{"compound": "self-trapped holes (a peroxide at charge +2) in amorphous Ga-Zn oxide (Ga:Zn = 1:2)", "method": "HSE06 hybrid DFT", "remark": "a learned potential made the glass; not checked against measurements, and a related check on crystals missed", "SD of ε(+2/0) over sites at the valence band top [eV]": 0.27, "inter-site SD of the +2/0 charge transition level (CTL) with respect to E_VBM, for sites at the top of the VB [eV]": 0.29}
{"compound": "self-trapped holes (a peroxide at charge +2) in amorphous Ga-Zn oxide (Ga:Zn = 1:1)", "method": "HISS", "remark": "a learned potential made the glass; not checked against measurements, and a related check on crystals missed", "SD of ε(+2/0) over sites at the valence band top [eV]": 0.24, "inter-site SD of the +2/0 charge transition level (CTL) with respect to E_VBM, for sites at the top of the VB [eV]": 0.22}